1. SrRhGa3 (space group #107), (100) slab, 13.0 Å film: WC (remark: doubtful: the cell's symmetry or starting geometry may have kept it from a lower structure) work function 3.53 eV
2. Hf2CrN3 (space group #71), (001) slab, 9.2 Å film: HSEsol work function 3.77 eV
3. Ti5Sb (space group #65), (100) slab, 12.0 Å film: r2SCAN work function 3.91 eV
4. Sc5Bi4Se (space group #139), (100) slab, 8.3 Å film: HSE06 work function 3.74 eV
5. Mg2PdAu6 (space group #12), (010) slab, 3.9 Å film: rev-vdW-DF2 work function 4.97 eV
6. VW2CN2 (space group #187), (11-20) slab, 4.3 Å film: HSE06 work function 4.33 eV
7. CaZnSn (space group #186), (10-10) slab, 8.0 Å film: PBEsol work function 4.20 eV
8. LaPt2Ge (space group Pnma), (100) surface, 7.6 Å film: r2SCAN+SOC work function 4.58 eV
9. LaYAg2 (space group #225), (110) slab, 10.4 Å film: SOGGA work function 2.98 eV
10. cubic titanium trialuminide, (111) slab, 11.4 Å film: HSE06 work function 4.42 eV
11. TiBi2 (space group #140), (101) slab, 11.2 Å film: optB86b-vdW work function 4.21 eV
12. AgSbSe (space group #62), (010) slab, 10.7 Å film: LDA work function 4.96 eV
13. TiCoAl (space group #194), (10-10) slab, 7.2 Å film: HSE06 work function 3.22 eV
14. Y3Ni2Si2 (space group Immm), (100) surface, 6.0 Å film: PBEsol work function 3.55 eV
15. ZrRhGa (space group P-62m), (10-10) surface, 6.2 Å film: HSE06 work function 3.80 eV
16. Sc3CuAl2 (space group P4/mmm), (101) surface, 9.2 Å film: HSE06 work function 3.67 eV
17. Pd2Au2Ag3 (space group #12), (110) slab, 11.0 Å film: LDA work function 5.18 eV
18. Sr2LaRh (space group #160), (11-20) slab, 4.1 Å film: HSE06 (remark: doubtful: the cells may differ in a second way, such as a distortion that only some of them made, so their differences needn't come from the stated change) work function 2.31 eV
19. ordered PbS0.8Te0.2 (space group #71), (001) slab, 10.6 Å film: r2SCAN (remark: doubtful) work function 4.40 eV
20. YMnFeSi2 (space group #119), (100) slab, 7.7 Å film: HSE06 (remark: doubtful) work function 4.11 eV
21. CaNiCN (space group #129), (100) slab, 5.1 Å film: PBEsol work function 3.12 eV
22. YScIrZn (space group #216), (110) slab, 4.7 Å film: r2SCAN work function 3.11 eV
23. SrMgHfPt2 (space group I-4m2), (100) surface, 6.5 Å film: HISS+SOC work function 3.49 eV
24. Nb5Mo3 (space group #123), (110) slab, 4.5 Å film: r2SCAN+D3(BJ)-ATM work function 4.45 eV